DFT results

Ta$_{3}$WS$_{6}$ in R3, No. 146 by WC → density of states within about 0.2 eV of the Fermi energy 0.523 states/eV per atom
Ti$_{6}$ZnBi$_{2}$ in P$\bar{6}$2m, No. 189 by DFT-r2SCAN → density of states within about 0.2 eV of the Fermi energy 0.713 states/eV per atom
MgMoF$_{6}$ in Fm$\bar{3}$m, No. 225 by DFT-PBEsol → density of states within about 0.2 eV of the Fermi energy 0.861 states/eV per atom, DOS spin polarization near E$_{F}$ 100 %, maximum spin magnetic moment on a single atom 1.689 μ_B
RuH$_{3}$ in Pm$\bar{3}$m, No. 221, at the lattice parameters of FeH$_{3}$ by PBEsol+SOC → density of states within about 0.2 eV of the Fermi energy 0.237 states/eV per atom
Ta$_{4}$Cu$_{5}$ in I4/mmm, No. 139 by DFT-PBEsol → density of states within about 0.2 eV of the Fermi energy 0.641 states/eV per atom
Co$_{4}$Pd$_{3}$Cu in Immm, No. 71 by DFT-PBEsol → density of states within about 0.2 eV of the Fermi energy 1.013 states/eV per atom, DOS spin polarization near E$_{F}$ -77.81 %, maximum spin magnetic moment on a single atom 1.839 μ_B
Ti$_{2}$WAl$_{2}$ in C2/m, No. 12, +2.4% biaxial strain parallel to (001) by HSEsol → density of states within about 0.2 eV of the Fermi energy 0.427 states/eV per atom, strain energy 14.90 meV atom⁻¹, average of the two in-plane principal stresses (tension taken as positive) 6.390 GPa
HfZrS$_{3}$ in C2/m, No. 12, [100] axis strained uniaxially by +2.4% by DFT-PBEsol → density of states within about 0.2 eV of the Fermi energy 0.444 states/eV per atom, strain energy 4.240 meV atom⁻¹, stress along the uniaxial loading direction (positive for tension) 2.848 GPa
Mg3Pd4Ga2 in P-3m1, +1.2% biaxial strain in the (0001) plane by optB86b-vdW → density of states within about 0.2 eV of the Fermi energy 0.367 states/eV per atom
TiVNiSi$_{3}$ in Amm2, No. 38, at the lattice parameters of TiNbNiSi$_{3}$ by DFT (LDA) → density of states within about 0.2 eV of the Fermi energy 0.728 states/eV per atom
VPtGe in P2$_{1}$/m, No. 11 by HISS+SOC → density of states within about 0.2 eV of the Fermi energy 0.296 states/eV per atom
MgCd$_{3}$Se$_{3}$Te in Pmm2, No. 25, +0.5% biaxial strain parallel to (001) by DFT-PBEsol → density of states within about 0.2 eV of the Fermi energy 0.215 states/eV per atom, strain energy 0.314 meV atom⁻¹, average of the two in-plane principal stresses (tension taken as positive) 0.553 GPa